Simulation summary

Hf2BeC2 (R3m) by phonons alone in r2SCAN, at 300 K → electron mean free path λ at 300 K (r2SCAN) 28.6 nm
PbLaBi3Nb2O11Te (P21) by r²SCAN → high-frequency dielectric constant ε$_{∞}$ 7.69, lowest optical phonon frequency ω$_{opt}$(Γ) 25 cm-1, maximum phonon frequency ω$_{max}$ at Γ (with NAC) 871 cm-1
MgZnTe3 (Pnma), temperature: 600, bands: hse06, carriers: electrons, doping: 19 by AMSET without the carriers' screening of phonons (r2SCAN's bands fitted to HSE06's, with spin-orbit coupling) → AMSET-calculated electron mobility μ$_{e}$ at 600 K 28 cm2/V·s, electron mobility μ$_{e}$ at 600 K along the second-highest-mobility axis (AMSET) 27 cm2/V·s, POP share of the total electron scattering rate at 600 K (pure crystal) 97 %, polar optical phonon scattering rate of electrons in the pure crystal at 600 K 127.8 per ps, μ$_{e}$ (n = 10¹⁹ cm⁻³, 600 K, AMSET) 24 cm2/V·s, electrical conductivity at an electron concentration of 10¹⁹ cm⁻³ and 600 K (AMSET) 38 S/cm
platinous iodide (PtI$_{2}$) (Im$\bar{3}$m, #229) by r²SCAN → ΔH$_{f}$ -0.1 eV atom⁻¹ [measured: PtI2 (phase not stated): formation enthalpy -16.7 kJ/mol, or -0.0577 eV/atom (298 K)]
Ti4NbN3 (Cmcm) by r²SCAN → ΔH$_{f}$ -1.5 eV atom⁻¹
barium molybdate(VI) (BaMoO$_{4}$) (Pnma, #62) by r2SCAN+U → net magnetization 0.0 μB per atom
CsCd$_{2}$InTe$_{4}$ (P3$_{1}$21, #152) by HSE06 → calculated E$_{g}$ (direct) 1.32 eV, crystallographic density D$_{x}$ 5.23 g/cm^3, E$_{hull}$ (compound itself excluded from the hull) 68 meV/atom
CaY$_{2}$Sn (P4/mmm, #123) by PBEsol → ΔH$_{f}$ -0.4 eV atom⁻¹
BeAl$_{2}$SiN$_{4}$ (I$\bar{4}$2m, #121) by DD-r2SCANH → calculated bandgap energy 5.7 eV
Hf$_{4}$V$_{3}$C$_{3}$Cl$_{7}$F (P3m1, #156) by r2SCAN, from the optical spectrum → Drude plasma energy ħω_p 2.03 eV
OsPtBeSi (P2$_{1}$, #4) by r²SCAN → shear modulus 100 GPa, Young's modulus of elasticity 263 GPa
ordered Mg$_{0.5}$Zn$_{0.5}$O (P3m1, #156), temperature: 300, grain: 20, mass of: Mg, mass: 65.4 by Boltzmann equation in r2SCAN, with Mg's mass set to 65.4 → wave-like tunneling fraction of the lattice thermal conductivity at 300 K from the Boltzmann transport equation in r2SCAN with the mass of one element altered 0.19 %, relative weight of four-phonon processes in the scattering of heat-conducting phonons at 300 K after changing the mass of one atomic species (r2SCAN Boltzmann transport) 7.8 %, phonon mean free path at 50% cumulative lattice thermal conductivity at 300 K (BTE, r2SCAN, one element's mass changed) 102.9 nm, κ$_{ph}$,a (300 K, r2SCAN BTE, modified mass for one atomic species) 49.96 W/mK, b-axis lattice thermal conductivity at 300 K (BTE, r2SCAN) with the atomic mass of one element changed 49.96 W/mK, r²SCAN Boltzmann transport lattice thermal conductivity κ$_{lat}$ along c at 300 K with an artificial mass for one element 45.78 W/mK